First-principles data

In4PAs3 [R3m] (+4.5% biaxial strain in the (0001) plane, other dimensions held) was studied in DFT (PBEsol), where its mean distance to the nearest neighbour equals 2.657 Å, its shortest distance from In to its first shell of neighbours equals 2.590 Å and its longest distance from In to its first shell of neighbours equals 2.714 Å.
rocksalt SrTe [Fm-3m] was studied in PBE+D3, where its volume equals 37 Å³/atom.
Ti2NbTa2C5 [R3m] was studied in DFT (r2SCAN), where its volume equals 11 Å³/atom.
Hf3MoN2 [Amm2] was studied in MACE-MPA-0 (machine-learned potential), where its bulk modulus equals 226 GPa.
Within SevenNet-0 (machine-learned potential), GeSi2C3 [P6_3mc] is found to have a volume of 11 Å³/atom.
Within DFT (PBE), ScAlO3 [R3c] (+2.4% uniaxial strain along [11-20]) is found to have a hole mass (harmonic mean over directions) of 1.054 m_e, an energy relative to the unstrained cell of 4.763 meV/atom and a uniaxial stress, positive in tension of 6.590 GPa.
BaCaNb2O6 [Fm-3m] was studied in vdW-DF-cx, where its bulk modulus equals 188 GPa.
Ti3GeO8 [Cm] (-1.5% biaxial strain in the (100) plane) was studied in GFN1-xTB (tight binding) (remark: doubtful: it relaxed to a cell whose proportions differ from the given one's by over 8%), where its volume equals 10 Å³/atom.
Ta2NbC3 [I4/mmm] was studied in DFT (PBEsol), where its formation energy equals -0.7 eV/atom.
In2AsSb [P-4m2] (+3% biaxial strain in the (001) plane) was studied in DFT (PBEsol), where its strain normal to the (001) plane equals -3.519 %.
TiAlO3 [R3c] was studied in MS2 (remark: doubtful: it includes the strain energy of another functional's geometry), where its formation energy equals -3.0 eV/atom.
Within DFT-LDA, Pb3C2Ge [I-4m2] is found to have a volume of 21 Å³/atom.
Rb5Sr2As3 [I4/mmm] was studied in MACE-MPA-0 (machine-learned potential), where its lowest optical phonon at the zone centre (negative if imaginary) equals 32.08 cm⁻¹.
Within PET-OMAD-S (machine-learned potential), MgLa2Ni2 [P4/mbm] (+1% biaxial strain in the (001) plane) is found to have an energy relative to the unstrained cell of 0.686 meV/atom and a mean in-plane stress, positive in tension of 0.453 GPa.
Within DFT-LDA, MgCd2S3 [P63mc] (+1% biaxial strain in the (10-10) plane) is found to have a hole mass (harmonic mean over directions) of 0.388 m_e, an energy relative to the unstrained cell of 1.231 meV/atom and a mean in-plane stress, positive in tension of 0.807 GPa.
Measurements on unstrained GeO2 (phase not stated) find a density of 4.228 g/cm³ (298 K). Measurements on unstrained GeO2 (α-cristobalite type, P41212) find a = 4.99, c = 7.06 Å. Within DFT (PBEsol), alpha-cristobalite GeO2 [P4_12_12] (-0.5% uniaxial strain along [110]) is found to have a lattice constant a of 4.971 Å, a lattice constant c of 7.191 Å, a density of 3.911 g/cm³, a mean distance to the nearest neighbour of 1.753 Å, a shortest distance from Ge to its first shell of neighbours of 1.753 Å and a longest distance from Ge to its first shell of neighbours of 1.756 Å.